BaPtZn in Pnma
functional: r²SCAN
mean atomic volume: 25.5 Å^3/atom